* SbNS$_{2}$Cl$_{6}$ (Immm): DD-RSH-CAM calculated band gap 4.2 eV